Calculated properties

| formula | symmetry | system | theory | remark | result |
|---|---|---|---|---|---|
| InCaNaF6 | P3, no. 143 | - | DFT (r2SCAN) | doubtful | hole effective mass (harmonic mean over directions) 6.179 m_e |
| Be2Zn5S7 | R3m | +1% biaxial strain in the (0001) plane | DFT-PBEsol | - | hole effective mass (harmonic mean over directions) 0.517 m_e; ΔE vs. the undeformed cell 1.632 meV atom⁻¹; average in-plane stress (tensile positive) 1.606 GPa |
| InScMgSiO6 | R3, no. 146 | same cell size and shape as MgAlInSiO6 | hybrid DFT (HSE06) | doubtful | hole effective mass (harmonic mean over directions) 1.700 m_e |
| Mg2C | Fm-3m | -2.25% biaxial strain in the (001) plane, other dimensions held | TASK | - | hole effective mass (harmonic mean over directions) 0.709 m_e |